Ti2NbN3 in Immm, orthorhombic was studied in MS-B86bl, where its V/N equals 10.0 Å³ per atom.

Hg8S6TeSe in Pm, monoclinic was studied in Stillinger-Weber (force field), where its V/N equals 26.4 Å³ per atom.